First-principles data

a free-standing (100) film of 6 cation layers cut from polar orthorhombic (Pca21) Hf0.5Zr0.5O2, polar axis c, Hf and Zr in alternate planes, with 2 NH3 taken up on each face per 26 Å² cell; one-shot HSE06 on r²SCAN+rVV10 orbitals and geometries (remark: not checked against measurements; the bare film is only metastable); average adsorption energy E_ads per NH₃ molecule, referenced to the clean slab (negative if favourable): -0.678 eV
a free-standing (011) film of 8 cation layers cut from polar orthorhombic (Pca21) ZrO2, polar axis c, with 1 × (O replaced by N on the positive face and O replaced by F on the negative face) per 38 Å² cell; r²SCAN on r²SCAN+rVV10 geometries (remark: not checked against measurements; the bare film is only metastable); energy change from the bare film (per pair of charges put on the faces, taking up HF and NH3 and giving off H2O, negative if favorable): 0.047 eV
freestanding HfO₂ membrane with (010) faces and 6 cation layers, derived from the antipolar orthorhombic Pbca polymorph, Miller indices referred to a 10.0 × 5.2 × 5.0 Å cell, 5 H₂O adsorbed per 50 Å² surface cell on each side; one-shot HSE06 on r²SCAN+rVV10 orbitals and geometries (remark: the same calculation in r2SCAN+rVV10 missed its lab check; the bare film is only metastable); average adsorption energy E_ads per H₂O molecule, referenced to the clean slab (negative if favourable): -1.191 eV